Simulation summary

| formula | symmetry | case | theory | remark | result |
|---|---|---|---|---|---|
| gaseous BBr | - | name: boron monobromide | binary-encounter-Bethe (BEB) theory on Hartree-Fock orbitals with an ωB97M-V threshold | not checked against measurements | maximum total EI cross section 5.91 Å²; electron energy E_max at peak ionization cross section 62 eV |
| HfCl4 adsorbed on bare α-quartz SiO2(0001), closed by siloxane bridges | - | coverage 0.70 per nm², intact | RPA+rSE@PBEsol//r2SCAN+rVV10 | not checked against measurements | adsorption energy (negative if bound) -0.37 eV |
| chromium impurity diffusion along the Σ7 [-111](321) STGB of FCC gold | - | - | PBEsol | the same calculation in r2SCAN missed its lab check | activation energy Q for diffusion parallel to [-111], incl. any defect formation 1.01 eV |
| reaction Ni(CH3N(CH3)CH2C(CH3)O)(dmap)* → Ni(dmap)* + CH3N(CH3)CH2C(CH3)O* on Ni/Si-terminated NiSi(111) | - | dmap: 1-dimethylamino-2-propoxide | harmonic transition-state theory on RPBE//rev-vdW-DF2 | the saddle has no imaginary mode on a rigid slab; the surface itself rearranges; further bonds break past the saddle | log₁₀ of the forward rate constant k_f (s⁻¹) at 200 °C 12.5; log₁₀ of the forward rate constant k_f (s⁻¹) at 300 °C 12.7; log₁₀ of the forward rate constant k_f (s⁻¹) at 400 °C 12.9; lg(k_rev/s⁻¹) at 300 °C, site-normalised, unit coverages -5.5 |
| fluorinated anatase TiO2(101), with 5.2 terminal F and 5.2 bridging F per nm² | - | surface Ti atom (bonded to 5 O and F; 2.8 Å below the surface's top heavy atom; one of 6 alike) | r2SCAN ΔSCF on r2SCAN+rVV10 geometries | its lab check passed, but had no case like this; its calibration, in a metal, may not carry over; functionals disagree widely; less sure for a transition metal in a compound | Ti 2p3/2 ionization potential (IP, relative to vacuum, aligned to one experimental line) 465.37 eV |
| Me-amd* + CH3OH* → HMe-amd* + CH3O* on the Ru(10-15) surface | - | HMe-amd: N,N'-dimethylacetamidine, Me-amd: N,N'-dimethylacetamidinate | harmonic transition-state theory on r2SCAN+rVV10//rev-vdW-DF2 | the same calculation in rev-vdW-DF2 missed its lab check on barriers; no saddle, as the path falls straight to the products | log10(k_f/s⁻¹) at 200 °C, per site at unit coverages 8.0; log10(k_f/s⁻¹) at 300 °C, per site at unit coverages 8.6; log10(k_f/s⁻¹) at 400 °C, per site at unit coverages 9.1; lg(k_rev/s⁻¹) at 300 °C, site-normalised, unit coverages 7.0 |
| pair of neutral Y and Pb atoms in vacuum | - | lowest electronic state found, head-on collision, by centre-of-mass energy | scalar-relativistic LDA | not checked against measurements | distance of closest approach at 300 eV 0.987 angstrom; distance of closest approach at 1000 eV 0.736 angstrom; distance of closest approach at 3000 eV 0.534 angstrom |
| WSi2 | I4/mmm | free-standing 0.63 nm diameter [001] nanowire, 18 atoms per repeat, as W6Si12, 300 K, current along the wire | r2SCAN | not checked against measurements | ballistic conductance at E − E_F = -0.2 eV 2.43 G₀; ballistic conductance at E − E_F = -0.1 eV 2.96 G₀; ballistic conductance at E − E_F = +0.1 eV 1.71 G₀; ballistic conductance at E − E_F = +0.2 eV 1.91 G₀ |
| shorted metal-ferroelectric-metal structure of Pca2_1 Hf0.5Zr0.5O2(001) with Zr-terminated ZrN(111) as top and bottom electrodes | - | 8 cation planes thick, ordered alloy, rock-salt ZrN strained to fit the film, abrupt single-domain model, polarization counted from cubic fluorite | TASK on r2SCAN+rVV10 geometries | not checked against measurements; the electrode is strained by up to 6.7%; a band edge is near the Fermi level in r2SCAN+rVV10, so carriers may spill into the film | through-thickness electric field in the film (positive along P, negative against it) -5.5 MV/cm |
| SiHCH2CHCH2/CoSi(100) with mixed Co/Si termination | - | - | RPBE//rev-vdW-DF2 | the same calculation in rev-vdW-DF2 missed its lab check | ΔE_form with CH4, SiH4 and H2 gases as the energy reference 2.46 eV |
| gas-phase addition Nb((CH3)3CN)(N(CH3)2)3 + HCl → Nb((CH3)3CNH)(N(CH3)2)3Cl | - | - | transition-state theory with Eckart tunneling on r2SCAN-D4//ωB97X-D3(BJ) | not checked against measurements; overstated, as the saddle lies below the reactants; may be far slower at low pressure | log₁₀ of the second-order rate constant (cm³ molecule⁻¹ s⁻¹) in the infinite-pressure limit at 100 °C -9.4; log₁₀ of the second-order rate constant (cm³ molecule⁻¹ s⁻¹) in the infinite-pressure limit at 200 °C -9.4; log₁₀ of the second-order rate constant (cm³ molecule⁻¹ s⁻¹) in the infinite-pressure limit at 300 °C -9.4; log₁₀ of the second-order rate constant (cm³ molecule⁻¹ s⁻¹) in the infinite-pressure limit at 400 °C -9.6 |
| the gas-phase dissociative electron attachment e⁻ + CF3CH2OCF2CHF2 → CHF2CF2OCH2 + CF3⁻ | - | parent molecule: 1,1,2,2-tetrafluoroethyl 2,2,2-trifluoroethyl ether | r2SCAN-D4//ωB97X-D3(BJ) | not checked against measurements | thermodynamic energy threshold E_thr at 0 K 2.22 eV |
| gaseous GeH2(OMe2) | - | name: (dimethyl ether)dihydridogermanium | ωB97M-V//ωB97X-D3(BJ) | - | germanium 4p content of the orbital containing the added electron in the fragmented negative ion 99 %; RMS radius of the excess-electron orbital in the fragmented anion 2.0 angstrom |
| gas-phase dissociation TiF4(PH3)⁺ (in loosely held pieces) → TiF4⁺ + PH3 | - | - | ωB97M-V//ωB97X-D3(BJ) | not checked against measurements | ΔE_diss(0 K) 4.90 eV |
| 2H-aluminum nitride | - | Re_{Al}, in its lowest form at each charge | r2SCAN | not checked against measurements | lowest diagonal component of the elastic dipole tensor in its principal axes, for charge state +1 and a Fermi level at the valence band edge (positive if it swells the crystal) 4.4 eV; intermediate principal value of the force dipole tensor (elastic dipole, positive for dilation of the crystal) in the +1 charge state, E_F at the valence band top 6.2 eV; P_1 in the +1 charge state for E_F = E_v (elastic dipole principal values ordered P_1 ≥ P_2 ≥ P_3, positive for dilatation of the crystal) 6.7 eV |
| O atom elimination from TaO(OH)3 upon gas-phase electron capture to leave the Ta(OH)3⁻ anion | - | - | ωB97M-V//ωB97X-D3(BJ) | not checked against measurements | thermodynamic energy threshold E_thr at 0 K 8.02 eV |